{"compound": "Co3CuNi4", "space_group": "Cm", "method": "MACE-MPA-0 (machine-learned potential)", "volume per atom [Å³ per atom]": 11.1}
{"compound": "BaCuNiF6", "space_group": "C2, no. 5", "method": "sX-LDA", "max. atomic spin moment ms [Bohr magnetons]": 1.847, "median optical excitation energy [eV]": 21.51}
{"compound": "LaCoSn6", "space_group": "P4/mmm, no. 123", "system": "at 1.5 gigapascals", "method": "hybrid DFT (HSE06)", "calculated energy gap [eV]": 0.00}
{"compound": "NaAc2FeSe6", "space_group": "Fm-3m, no. 225", "method": "hybrid DFT (HSE06)", "remark": "doubtful", "spin polarization near EF [%]": 23.84}